Calculated properties

compound  symmetry  case  functional  result
BaAg2SiS2Te2  C2, No. 5  +0.8% biaxial strain in the (001) plane  HSE06 hybrid DFT  theoretical smallest direct gap 1.734 eV; energy relative to the unstrained cell 0.442 meV/atom; mean in-plane stress, positive in tension 0.314 GPa
CuGeF6  P-1  -  HSE06 hybrid DFT  largest spin moment on one atom 0.869 μB
MnNb2O6  C2/m, No. 12  -  PBEsol+U  mean electron mass 1.42 electron masses
Mg2Ti4CN  P-3m1  -  HSE06 hybrid DFT  volume 15 Å³ per atom